DFT-PBEsol gives the (010) surface of Nb2AsP (space group Imm2) (5.1 Å film) a surface energy of 2.78 J/m².

PBE+D4 gives the (110) face of cupric selenide (CuSe) (space group F$\bar{4}$3m, No. 216) (thickness t = 7.6 Å) a surface energy of 0.70 J/m².

r²SCAN+D3(BJ) predicts that a neutral Ti vacancy in 1T-titanium disulphide (27-atom host supercell) (remark: doubtful: the cell, or its vacuum, may be too small for this result) has an average displacement of first-nearest-neighbor atoms away from the defect site of 0.141 Å and a maximum change in position of a host atom of 0.936 Å.

DFT-PBE gives Al4Ni3Ag (space group R-3m) an atomic volume of 13.6 Å3/atom.

DFT-PBE predicts that a neutral Sc vacancy (site 2 of 2) in YSc4N5 (space group C2/m) (30-atom cell) has an average displacement of first-nearest-neighbor atoms away from the defect site of 0.180 Å and a maximum change in position of a host atom of 0.232 Å.

DFT-PBE predicts that Al$_{2}$NiCo (space group I4/mmm, No. 139) has a lattice parameter along the a axis of 4.051 Å, a cell parameter along the c axis of 11.61 Å, a theoretical density of 5.980 g/cm³, a ⟨d$_{NN}$⟩ of 2.478 Å and a minimum nearest-neighbour distance of 2.476 Å.

PBE+D4 predicts that the (100) surface of KAgSb2S4 (space group C2) (10.2 Å film) has a calculated smallest valence-to-conduction band gap at the same k-point of 1.373 eV.

DFT (LDA) predicts that a sheet of WMoAs2I2 (remark: doubtful) has a work function Φ of 3.40 eV.

revTPSS gives In-site Sn in InBSb$_{2}$ (space group P$\bar{4}$m2, No. 115) (1 of 8 replaced) (remark: doubtful: it includes the strain energy of another functional's geometry) an energy of substitution of 0.41 eV.

DFT-PBE predicts that a sheet of Ge2PBr (space group Pmn21) (2 layers) has an electron affinity of 4.16 eV.

DFT-PBE predicts that the (11$\bar{2}$0) face of Ni$_{2}$LaSi (space group R$\bar{3}$m, No. 166) (thickness t = 8.0 Å) has a DOS near E$_{F}$ (about ±0.2 eV) of 0.809 states/eV per atom.

DFT-PBE gives As-site Ge in CuAgMg$_{2}$As$_{2}$ (space group P$\bar{4}$m2, No. 115) (1 of 8 replaced) a DOS near E$_{F}$ (about ±0.4 eV) of 0.165 states/eV per atom.